Calculated properties

## Rb2NaAgF6 (space group Fm-3m)
DFT (r2SCAN) results
calculated density: 4.32 g cm⁻³
E_hull (compound itself excluded from the hull): -54 meV/atom
cohesive energy (E_coh): 3.44 eV per atom

## Rb₂CuFeCl₆ (space group P3̄m1)
r2SCAN+rVV10 results
calculated density: 3.43 g cm⁻³
E_hull (compound itself excluded from the hull): -13 meV/atom
cohesive energy (E_coh): 3.43 eV per atom

## KAlTe₂ (space group I4/mcm)
DFT-PBE results
calculated density: 3.97 g cm⁻³
E_hull (compound itself excluded from the hull): 9 meV/atom
cohesive energy (E_coh): 3.08 eV per atom

## Ag₂CdGeSeS₃ (space group Pmn2₁)
DFT (r2SCAN) results
calculated density: 5.02 g cm⁻³
E_hull (compound itself excluded from the hull): 7 meV/atom
cohesive energy (E_coh): 3.18 eV per atom